| crystal | symmetry | system | functional | remark | result |
|---|---|---|---|---|---|
| α-cristobalite SiO2(101) surface with 4.9 single silanol groups per nm² | - | gain peak (mostly the C-C stretch of CH bonded to two C and Hf; the lower in wavenumber of 2 such) in the infrared difference spectrum (after less before, reacting groups only, field normal to the surface, 20 cm-1 line width) of the step O-H* + HfCp2Cl2 → O-Hf(C5H5)2Cl* + HCl, cell area 1.6 nm² | r2SCAN+rVV10 | not checked against measurements; the product may have lower forms | infrared intensity per cell of a single line as high as the gain peak 2.2 km/mol |
| formation of [VO(C3H3O4)(C3H4O4)(OH)]⁺ from [VO2(C3H4O4)(H2O)3]⁺ and C3H4O4 in water with loss of 3 H2O | - | ligand, in any protonation state: malonate | PBE0-D3(BJ)/SMD//B3LYP-D4 with 12 explicit outer waters | not checked against measurements, and ωB97M-V/SMD's mean absolute error on binding constants is 2.5 log units; a species often fell apart among outer waters | log_10 K (25 °C) 2.5 |
| monoclinic zirconia | No. 14 | Pt in an interstitial position, at the lowest point of the migration energy curve | r2SCAN | a rival form or path lies close; not checked against measurements | charge-state +2 relaxation volume, Fermi level pinned to the valence band edge 13.0 Å3; relaxation volume of the defect with charge +2, electron chemical potential at the CBM 13.2 Å3 |
| ordered Hf0.5Zr0.5O2 | No. 7 | Al at the Hf position, N↑ − N↓ equivalent to 1 μB at q = 0 and 0 μB at q = -1 | DD-r2SCAN | the same atoms are lower as another defect; the carrier changes its orbital on the way; the host also self-traps holes; from an extrapolated curve; such barriers missed their lab check, and real ones can be far lower | hole capture barrier E_b (classical, CCD, initial charge state q = -1) 0.00 eV |
| Al3Ru2 | No. 139 | vacancy-mediated Pt diffusion, starting from Pt_Al + V_Al, lowest-energy pair with Pt moved to the Ru site | r2SCAN | - | q_Bader(Pt) at the transition state -2.16 e; Pt magnetic moment at the saddle point 0 μ_B; V_rel (saddle point) -3.8 Å3; minimum Pt-Al distance at the transition state 2.46 Å; minimum Pt-Ru distance at the transition state 2.66 Å |
| amorphous Ga2O3 | - | reaction Ga-O + NH3 → Ga-NH2 + H-O of one molecule with one Ga-O bond, at one 1.79 Å bond picked for a low transition state and for a low product, with the attacked Ga bonded to 4 O, and the leaving O to 2 Ga at an angle of 103° to the bond | PBE0-D3(BJ) on r2SCAN+rVV10 geometries | barely checked against measurements; a learned potential made the glass; other bonds change too; probably about 0.2 eV too low, to judge by coupled cluster on molecules; the search is unsure in glasses with a metal; the attacked bond doesn't fully break | activation energy relative to the molecule's lowest-energy state next to the bond 0.89 eV |
| HfO2 (orthorhombic, Pca21, polar) with 1.56% of the anions replaced by Se | - | variable-cell relaxation to zero stress, Hf32O63Se supercell | r2SCAN | not checked against measurements | computed bandgap (counting any defect levels) 3.70 eV |
| amorphous InGaZnO4 with 6.9 OH per nm² | - | C atom (in C3H7AlO; bonded to H, O and 2 C) of the adsorbed product of the step O-H* + O-AlMe(OiPr)* → (O)2Al(OiPr)* + CH4 (earlier: AlMe2(OiPr) monomer binds at O-H and loses Me as CH4), coverage 0.86 per nm² | HSE06 ΔSCF on r2SCAN+rVV10 geometries | not checked against measurements; one small patch, and a learned potential made the glass; the surface is metastable, as it has a lower form; the product may have lower forms | C 1s core-level shift (CLS) referenced to the C atom with H, O and 2 C neighbors in gas-phase Al(CH3)2(OiPr) -0.41 eV |